Calculated properties

Crystal  Symmetry  Case  Functional  Remark  Volume per atom [Å^3/atom]
monoclinic ZrTi₂O₆  Cm  at 10 GPa  LDA+U  doubtful  10.8